First-principles data

Au6Cu6La in #71 was studied in DFT-r2SCAN, where its resistivity times mean free path along worst axis equals 20.3 ×10⁻¹⁶ Ω m².
Within DFT-r2SCAN, LaYbO3 in Pnma is found to have an electrons per atom (filled shells, La 5d) of 1.2, a band centre from the valence band top (filled shells, La 5d) of -2.93 eV, an electrons per atom (filled shells, La 4f) of 0.2, a band centre from the valence band top (filled shells, La 4f) of -2.12 eV, an electrons per atom (filled shells, Yb 5d) of 1.1 and a band centre from the valence band top (filled shells, Yb 5d) of -3.04 eV.
Dy2O3 in Ia-3 was studied in DFT-r2SCAN, where its elastic constant (C11) equals 231 GPa, its elastic constant (C12) equals 119 GPa and its elastic constant (C44) equals 76.5 GPa.
CdCoLa2O6 in #148 was studied in r2SCAN+U, where its field gradient Vzz (Co) equals 14.2 ×10²¹ V/m², its field gradient's asymmetry (Co) equals 0.00, its quadrupole coupling size (Co) equals 144 MHz, its highest NQR line (Co) equals 30.9 MHz, its field gradient Vzz (O) equals 9.17 ×10²¹ V/m² and its field gradient's asymmetry (O) equals 0.25.